According to DD-PBE0 on HSE06 geometries, the H-Mg pair (H_i–Mg_Al) in α-aluminum oxide (R-3c) (spin-1/2 center with charge -1 and roughly C3 symmetry) (remark: this charge is never the stable one) has a net spin on all the Al atoms of 0.01 electrons, a net spin on all the H atoms of 0.68 electrons, a net spin on all the Mg atoms of 0.01 electrons and a net spin on all the O atoms of 0.30 electrons.

At the r2SCAN on HSE06 geometries level, the N-Al pair (N_i–Al_Ga) in wurtzite gallium(III) nitride (P63mc) (net charge +1, S = 1 spin state, roughly Cs-symmetric) shows a net spin on all the Al atoms of 0.04 electrons, a net spin on all the Ga atoms of 0.12 electrons and a net spin on all the N atoms of 1.84 electrons.

At the r2SCAN on HSE06 geometries level, the H-Al pair (H_i–Al_Hf) in baddeleyite-type hafnia (spin-1/2 center with charge +1 and roughly C1 symmetry) (remark: a lower, rearranged state exists) shows a net spin on all the Al atoms of 0.00 electrons, a net spin on all the H atoms of 0.00 electrons, a net spin on all the Hf atoms of -0.03 electrons and a net spin on all the O atoms of 1.03 electrons.

According to HSE06, the Pt-Al pair (Pt_Si–Al_Si) in diamond cubic silicon (spin-1/2 center with charge 0 and roughly C1 symmetry) has a net spin on all the Al atoms of 0.02 electrons, a net spin on all the Pt atoms of 0.19 electrons and a net spin on all the Si atoms of 0.79 electrons.

According to r2SCAN on HSE06 geometries, Al at the Ge position (Al_Ge) in rutile germania (q = 0, S = 1/2, approximate Cs symmetry) has a net spin on all the Al atoms of -0.01 electrons, a net spin on all the Ge atoms of -0.04 electrons and a net spin on all the O atoms of 1.04 electrons.

At the r2SCAN on HSE06 geometries level, the N vacancy (V_N) in wurtzite aluminum nitride (P63mc) (q = +2, S = 1/2, approximately C_3v symmetry) shows a net spin on all the Al atoms of 0.70 electrons and a net spin on all the N atoms of 0.30 electrons.

At the r2SCAN on HSE06 geometries level, Al on Zn's site next to interstitial O in InGaZnO4 (P2/m) (Ga and Zn ordered in rows, charge 0, spin 1/2, about C1 symmetry) (remark: this charge is never the stable one) shows a net spin on all the Al atoms of -0.01 electrons, a net spin on all the Ga atoms of 0.00 electrons, a net spin on all the In atoms of 0.00 electrons, a net spin on all the O atoms of 1.00 electrons and a net spin on all the Zn atoms of 0.01 electrons.

At the HSE06 level, Al on Sn's site in rutile SnO2 (P42/mnm) (charge +1, spin 1, about C1 symmetry) shows a net spin on all the Al atoms of -0.01 electrons, a net spin on all the O atoms of 2.04 electrons and a net spin on all the Sn atoms of -0.03 electrons.

According to DD-PBE0 on HSE06 geometries, Al on Ga's site next to a vacancy of Ga in beta-Ga2O3 (C2/m) (charge -1, spin 1, on the Ga site with 4 O at a mean 1.84 Å and the Ga site with 4 O at a mean 1.84 Å, about C2h symmetry) has a net spin on all the Al atoms of 0.00 electrons, a net spin on all the Ga atoms of -0.03 electrons and a net spin on all the O atoms of 2.03 electrons.

At the DD-PBE0 on HSE06 geometries level, Al at the Si position (Al_Si) in α-quartz silicon dioxide (P3221) (+1 charge state, S = 1, near-C2 symmetry) (remark: HSE06, which gave the structure, may spread the hole too far) shows a net spin on all the Al atoms of -0.02 electrons, a net spin on all the O atoms of 2.04 electrons and a net spin on all the Si atoms of -0.03 electrons.

According to r2SCAN on HSE06 geometries, the vacancy-Al pair (V_O–Al_Hf) in ordered Hf0.5Zr0.5O2 (Pc) (polar o-phase, (001) planes stacked Hf/Zr/Hf/Zr, q = 0, spin state S = 1/2, O site with a first shell of 2 Hf + 2 Zr at d_avg = 2.19 Å, local symmetry ~C1) has a net spin on all the Al atoms of 0.00 electrons, a net spin on all the Hf atoms of 0.28 electrons, a net spin on all the O atoms of 0.31 electrons and a net spin on all the Zr atoms of 0.41 electrons.

At the DD-PBE0 on HSE06 geometries level, Al at the In position (Al_In) in c-indium(III) oxide (+1 charge state, spin-1/2, at the In site with 6 O neighbors at an average distance of 2.19 Å, near-C2 symmetry) shows a net spin on all the Al atoms of -0.01 electrons, a net spin on all the In atoms of -0.01 electrons and a net spin on all the O atoms of 1.03 electrons.

According to r2SCAN on HSE06 geometries, Al on Si's site next to a vacancy of N in Si2N2O (Cmc21) (charge +1, spin 1/2, about C1 symmetry) (remark: this charge is never the stable one; not fully relaxed) has a net spin on all the Al atoms of 0.01 electrons, a net spin on all the N atoms of 0.25 electrons, a net spin on all the O atoms of 0.09 electrons and a net spin on all the Si atoms of 0.65 electrons.

At the DD-PBE0 on HSE06 geometries level, Al on Ti's site next to a vacancy of O in rutile TiO2 (P42/mnm) (charge +2, spin 1/2, about C1 symmetry) shows a net spin on all the Al atoms of -0.01 electrons, a net spin on all the O atoms of 1.05 electrons and a net spin on all the Ti atoms of -0.04 electrons.

At the DD-PBE0 on HSE06 geometries level, Al on Zr's site in monoclinic ZrO2 (P21/c) (charge 0, spin 1/2, about C1 symmetry) (remark: a lower, rearranged state exists) shows a net spin on all the Al atoms of -0.01 electrons, a net spin on all the O atoms of 1.03 electrons and a net spin on all the Zr atoms of -0.03 electrons.